crystal & case & method & shortest bond from adsorbate S to surface Cu [Å] \\
\hline
CH3CH2SH on clean Cu(111) & coverage 1.14 per nm², intact & vdW-DF2 & 2.59 \\